Simulation summary

At the PBEsol level, neutral gallium on the zirconium site (Ga<sub>Zr</sub>) in ZrNbGa intermetallic (space group P4/nmm) (periodic cell with 24 atoms) shows a density of electronic states g(E) within roughly 0.4 eV on either side of the Fermi level of 0.735 states/eV per atom.
According to HSE06, the (100) facet of Pt<sub>2</sub>AuGa<sub>2</sub> intermetallic (space group P4/mbm) (t<sub>film</sub> = 3.7 Å) (remark: doubtful: it includes the strain energy of another functional's geometry) has a surface energy per unit area of 1.48 J/m².
According to PBEsol, the (10-11) surface of ScCo6Ge4Si2 (space group P6/mmm) (11.2 Å film) has a workfunction of 4.92 eV.
At the PBEsol level, an iron dopant on a tungsten site (Fe<sub>W</sub>) (site 2 of 2) in niobium tungsten molybdenum sulfide (NbW<sub>2</sub>MoS<sub>8</sub>) (space group Pmm2) (substitution level 1/4) shows a density of electronic states g(E) within roughly 0.4 eV on either side of the Fermi level of 0.455 states/eV per atom, a net μ<sub>spin</sub> per cell of 0.000 μB and a maximum site-projected spin moment of 0.000 μB.
At the r2SCAN level, the (100) facet of yttrium iron boride (YFeB) (space group P4/nmm) (t<sub>film</sub> = 12.3 Å) (remark: doubtful) shows a workfunction of 3.82 eV.
According to v2-sregTM, FeRh<sub>2</sub>Al<sub>3</sub> intermetallic (space group P4/mmm) has a density of electronic states g(E) within roughly 0.2 eV on either side of the Fermi level of 0.402 states/eV per atom.
According to rVV10, a 2D slab of Hf<sub>3</sub>Ti<sub>2</sub>Se<sub>8</sub>Te<sub>2</sub> (space group Cm) (2 monolayers) has a cleavage energy of 0.40 J/m².
At the mBEEF level, tetragonal BeAg₂SnS₄ (100) (space group I4̄2m, tetragonal) (7.9 Å film) shows a CBM depth below vacuum of 4.62 eV.
At the r2SCAN level, the Cs<sub>2</sub>VOF<sub>5</sub> (100) surface (space group I4mm) (t<sub>film</sub> = 6.2 Å) shows a mean nearest-neighbor separation of 2.062 Å, a distance between the top and bottom atomic planes of the slab of 5.474 Å and a minimum interatomic distance of 1.625 Å.
According to r2SCAN, a gallium dopant on a silicon site (Ga<sub>Si</sub>) (site 3 of 3) in Ge<sub>3</sub>Si<sub>3</sub>C<sub>4</sub> (space group C2) (substitution level 1/15) has a cell parameter a of 4.626 Å, a b of 24.05 Å, a unit cell dimension c of 3.281 Å, an average distance from the dopant site to its 2 nearest neighbors of 2.013 Å and a relative change in volume per atom of 0.111 %.
According to r2SCAN, the Cd<sub>3</sub>STe<sub>2</sub> (100) surface (space group Imm2) (t<sub>film</sub> = 11.1 Å) has a CBM depth below vacuum of 3.93 eV.
According to PET-OMat-S (machine-learned potential), Li<sub>2</sub>Ba<sub>2</sub>SbBi (space group P-6m2) has an incompressibility of 27 GPa.
At the HSE12s level, CoPt<sub>3</sub> intermetallic (space group P-6m2) shows a density of electronic states g(E) within roughly 0.4 eV on either side of the Fermi level of 0.654 states/eV per atom, a spin polarization near the Fermi level of -31.20 % and a maximum site-projected spin moment of 2.517 μB. As measured, CoPt3 (L1_2 ordered, Pm-3m) has an ordered moment of 1.64 μB (for Co, bulk, chemically ordered, polarized neutron scattering).
At the r2SCAN level, a (001) thin film of Ta<sub>2</sub>Pt<sub>4</sub>Ni<sub>3</sub> intermetallic (slab thickness of about 8 Å, indexed in the ordered cell, Ni atoms nearest the surface replaced with Ru) shows a workfunction of 4.45 eV.
According to PBEsol, the (100) surface of TiPtO4 (space group I41md) (9.7 Å film) has a calculated E<sub>g</sub> of 0.00 eV.
According to PET-OMat-S (machine-learned potential), Cd<sub>4</sub>SnS<sub>4</sub>Se (space group R3m) has a mean atomic volume of 22.2 Å³ per atom.
At the HSE06 level, the (110) facet of CrMnAl<sub>2</sub> intermetallic (space group P4mm) (t<sub>film</sub> = 4.1 Å) shows a calculated E<sub>g</sub> of 0.00 eV.
According to PET-OMAD-S (machine-learned potential), an arsenic dopant on a tin site (As<sub>Sn</sub>) (site 2 of 4) in Sn<sub>8</sub>GeSi<sub>7</sub> (space group P-4) (substitution level 1/16) has a ΔE<sub>sub</sub> of 0.26 eV.
According to HSE06, VPd intermetallic (space group P4/nmm) (remark: doubtful) has a mean magnitude of the group velocity on the Fermi surface of 2.887 10⁵ m/s.
At the HSE06 level, the (110) surface of AgBiSF2 (space group Cmcm) (11.0 Å film) shows an ionization potential of 6.73 eV.
At the MGGAC level, Y<sub>2</sub>IrNi intermetallic (space group Amm2) shows a calculated E<sub>g</sub> of 0.00 eV.
According to SCAN, a silver dopant on an iridium site (Ag<sub>Ir</sub>) in iridium aluminum silicide (IrAl<sub>6</sub>Si<sub>2</sub>) (space group P31m) (substitution level 1/6) (remark: doubtful: it includes the strain energy of another functional's geometry) has a ΔE<sub>sub</sub> of 3.34 eV.
At the HSE06 level, Mg4Pt5Sn6 (space group Cm) shows a density of electronic states g(E) within roughly 0.4 eV on either side of the Fermi level of 0.339 states/eV per atom.
At the HSE06 level, the (111) facet of carbon (C) (space group Fd-3m) (H-capped slab of thickness 6.2 Å) shows a CBM depth below vacuum of 0.66 eV.
According to TM, gold indium antimonide (Au<sub>4</sub>InSb<sub>3</sub>) (space group Cm) has a calculated E<sub>g</sub> of 0.00 eV.
According to r2SCAN, a sulfur dopant on a selenium site (S<sub>Se</sub>) (next to 3 Ba, 2 Ca and 1 Sr) in barium strontium calcium selenide (Ba<sub>2</sub>SrCaSe<sub>4</sub>) (space group P2/m) (substitution level 1/24) has a ΔE<sub>sub</sub> of -0.10 eV.
According to MACE-MPA-0 (machine-learned potential), the (101) surface of La4YSn3 (space group I4/mcm) (5.6 Å film) has a surface energy per unit area of 0.73 J/m².
At the HSE06 level, a (100) thin film of AgCu<sub>4</sub>Al<sub>2</sub> intermetallic (slab thickness of about 8 Å, indexed in the ordered cell, Ag atoms nearest the surface replaced with Ir) shows a density of electronic states g(E) within roughly 0.2 eV on either side of the Fermi level of 0.328 states/eV per atom.
According to HSE06, lithium barium bismuth antimonide (Li<sub>4</sub>Ba<sub>4</sub>BiSb<sub>3</sub>) (space group I4mm) has a mixing energy relative to LiBaBi and LiBaSb in the P4/nmm structure of 1.079 meV per atom.
According to r2SCAN, the (110) facet of Zr<sub>2</sub>RuZn intermetallic (space group P4/mmm) (t<sub>film</sub> = 11.5 Å) has a density of electronic states g(E) within roughly 0.2 eV on either side of the Fermi level of 0.520 states/eV per atom.
According to r2SCAN, neutral aluminum on the antimony site (Al<sub>Sb</sub>) in Ga<sub>3</sub>AlP<sub>3</sub>Sb (space group Pmm2) (periodic cell with 32 atoms) (remark: doubtful: the moment doesn't fit the electron count, so bands are partly filled on this k-mesh) has a net μ<sub>spin</sub> per cell of 0.667 μB and a maximum site-projected spin moment of 0.080 μB.
According to PBEsol, a cadmium dopant on an indium site (Cd<sub>In</sub>) (3-fold site) in indium(I) sulfide (In<sub>2</sub>S) (space group R-3m) (substitution level 1/16) has a ΔE<sub>sub</sub> of -0.11 eV.